Simulation summary

r2SCAN meta-GGA run on Li2AgIn (F-43m) (remark: metallic, and in good metals electrons carry most of the heat) finished: electronic contribution to the thermal conductivity at 300 K (Wiedemann–Franz law) = 92 W/(m·K), B/G = 2.33, longitudinal elastic wave velocity (v_l) = 3.69 km/s, transverse sound velocity = 1.93 km/s, average sound speed v_avg = 2.16 km/s, Debye temperature T_D = 247 K, κ_min = 0.62 W/(m·K)
r2SCAN meta-GGA run on LaIr2Ge2 (P4/nmm) finished: bare plasma frequency ω_pl = 3.85 eV, v_F,rms = 4.54 ×10⁵ m/s, interconnect figure of merit ρλ = 16.1 ×10⁻¹⁶ Ω m², lowest plasma frequency ω_p = 2.04 eV, largest principal value of ω_p = 4.48 eV, product of resistivity and electron mean free path along the most favourable axis = 12.2 ×10⁻¹⁶ Ω m²
r2SCAN meta-GGA run on LaAu4Ge2 (P42/mnm) finished: ε′(633 nm) = -3.0, optical dielectric constant (imaginary part, 633 nm) = 25
r2SCAN meta-GGA run on YMg7Ni5 (Imm2) finished: unscreened free-carrier plasma energy ħω_p = 3.60 eV, minimum unscreened plasma energy over polarizations = 2.80 eV, first (lowest) plasmon energy = 12.10 eV, plasmonic FOM (−Re ε/Im ε) at 633 nm = 0.44, solar-weighted absorptance of an optically thick sample = 35 %, fraction of daylight transmitted by a 10-nm-thick film = 30 %
r2SCAN meta-GGA run on Ba2MgAg4Ga3 (P-4m2) finished: L* = 84, CIELAB a* (+ red, − green) = -3, b* value = 7, colour coordinate C* (CIELAB) = 7
r2SCAN meta-GGA run on Ca2Ni4RhAs3 (P-4m2) finished: product of resistivity and electron mean free path along the least favourable axis = 80.9 ×10⁻¹⁶ Ω m²
r2SCAN meta-GGA run on Rh4Ga21 (Cmce) finished: average volume per atom = 16.7 A^3/atom
r2SCAN meta-GGA run on PdAg5Au6 (C2/m) finished: mean Bader effective charge Q_B of Pd = -0.07 e, mean Bader effective charge Q_B of Ag = 0.19 e, mean Bader effective charge Q_B of Au = -0.14 e